With HSE06 (partly with r2SCAN force constants) + T-matrix and Boltzmann transport, we obtain for a Pb-for-Ge substitution (PbGe) in zinc-blende Ge0.5Si0.5 in F-43m (ordered model, charge q = 0) (remark: the same calculation in r2SCAN missed its lab check; the real, disordered material conducts heat much less well) a lattice thermal conductivity at 300 K for a defect concentration of 1 × 10¹⁷ cm⁻³ of 131 W/(m·K), a lattice thermal conductivity at 300 K for a defect concentration of 1 × 10¹⁸ cm⁻³ of 119 W/(m·K), a 300 K lattice thermal conductivity at a defect density of 1E19 cm-3 of 88.7 W/(m·K), a lattice thermal conductivity at 300 K for a defect concentration of 1 × 10²⁰ cm⁻³ of 44.3 W/(m·K) and a lattice part of the thermal conductivity at 300 K with 1 × 10²¹ defects per cm³ of 15.3 W/(m·K).
With r2SCAN + T-matrix and Boltzmann transport, we obtain for a Sn-for-C substitution (SnC) in 4H-carborundum (4H polytype, hexagonal C site, neutral charge state, orientationally averaged) (remark: this method missed its lab check) a lattice thermal conductivity at 300 K for a defect concentration of 1 × 10¹⁷ cm⁻³ of 422 W/(m·K), a lattice thermal conductivity at 300 K for a defect concentration of 1 × 10¹⁸ cm⁻³ of 389 W/(m·K), a 300 K lattice thermal conductivity at a defect density of 1E19 cm-3 of 297 W/(m·K) and a lattice thermal conductivity at 300 K for a defect concentration of 1 × 10²⁰ cm⁻³ of 145 W/(m·K).
Calculations on a W-for-In substitution (WIn) in IGZO in R3m (ordered host, defect charge +3, carrier scattering of phonons omitted, direction-averaged) with PBEsol (partly with r2SCAN force constants) + T-matrix and Boltzmann transport (remark: the same calculation in r2SCAN missed its lab check on dopants that give free carriers; the defect's scattering is probably a little low; the change in the bonds probably reaches beyond the atoms calculated; the real, disordered material conducts heat much less well) yield a lattice thermal conductivity at 300 K for a defect concentration of 1 × 10¹⁷ cm⁻³ of 23.2 W/(m·K), a lattice thermal conductivity at 300 K for a defect concentration of 1 × 10¹⁸ cm⁻³ of 23.0 W/(m·K), a 300 K lattice thermal conductivity at a defect density of 1E19 cm-3 of 21.2 W/(m·K), a lattice thermal conductivity at 300 K for a defect concentration of 1 × 10²⁰ cm⁻³ of 15.0 W/(m·K) and a lattice part of the thermal conductivity at 300 K with 1 × 10²¹ defects per cm³ of 7.04 W/(m·K).
With PBEsol (partly with r2SCAN force constants) + T-matrix and Boltzmann transport, we obtain for substitutional S (SSi) in elemental silicon (+2 charge state, 1 × 10²⁰ defects per cm³, excluding phonon scattering by free carriers) (remark: the same calculation in r2SCAN missed its lab check on dopants that give free carriers; from a small supercell, whose images affect the defect strongly) a phonon thermal conductivity at 300 K with the defect's mass mismatch but unchanged force constants of 130 W/(m·K) and a lattice thermal conductivity κL at 300 K including only the force-constant perturbation of the defect of 107 W/(m·K).